SrInBi2 (space group P4/nmm) was studied in r2SCAN+rVV10, where its net moment equals 0.00 μB per atom.

NaCo4O8 (space group R-3m) was studied in r2SCAN (remark: the magnetic order is undecided), where its net moment equals 0.00 μB per atom.

Within r2SCAN, Sc5TeSe4 (space group Immm) is found to have a net moment of 0.00 μB per atom.

Sr7Bi16HgO48 (space group P-31m) was studied in PBEsol, where its net moment equals 0.00 μB per atom.

Fe2Co3 (space group I4/mmm) was studied in r2SCAN, where its net moment equals 2.27 μB per atom.

Within r2SCAN, Zr3Al3C (space group Fd-3m) is found to have a net moment of 0.00 μB per atom.

HfTaN2 (space group Pbcm) was studied in PBEsol, where its net moment equals 0.00 μB per atom.

Within r2SCAN, Sc5Te2 (space group C2/c) is found to have a net moment of 0.00 μB per atom.

Within r2SCAN, La2Mg5Ag5 (space group Pmmm) is found to have a net moment of 0.00 μB per atom.

Within r2SCAN, Ga2Al3O8 (space group C2/m) is found to have a net moment of 0.08 μB per atom.

Hf2AlGe3 (space group Amm2) was studied in r2SCAN, where its net moment equals 0.00 μB per atom.

KLuGe2O6 (space group C2/c) was studied in r2SCAN+rVV10, where its net moment equals 0.00 μB per atom.

Within PBEsol, Y16PdAl15O48 (space group P-1) (remark: the magnetic order is undecided) is found to have a net moment of 0.01 μB per atom.

Within r2SCAN, Rb2CdGeSe4 (space group Fddd) is found to have a net moment of 0.00 μB per atom.

Within r2SCAN+U+rVV10, alpha-WO3 (space group P4/nmm) is found to have a net moment of 0.00 μB per atom.

Sr15CaSn16O48 (space group I-42m) was studied in HSE06, where its net moment equals 0.00 μB per atom.

Ba2Ca2Al15 (space group R-3m) was studied in r2SCAN, where its net moment equals 0.00 μB per atom.

Within r2SCAN, Zr3NiN (space group Cmcm) is found to have a net moment of 0.00 μB per atom.

Within PBEsol, Ta4C2N (space group R-3m) is found to have a net moment of 0.00 μB per atom.

Within r2SCAN+rVV10, Na2ReO3 (space group P21/m) is found to have a net moment of 0.00 μB per atom.

Within r2SCAN, Zr2VRe3 (space group P6_3/mmc) is found to have a net moment of 0.00 μB per atom.

Nb2N3 (space group Pnma) was studied in r2SCAN, where its net moment equals 0.00 μB per atom.

Ni2MnSe3 (space group P2_1/m) was studied in r2SCAN+rVV10, where its net moment equals 0.00 μB per atom.

Within r2SCAN, Fe12As5 (space group R32) is found to have a net moment of 1.69 μB per atom.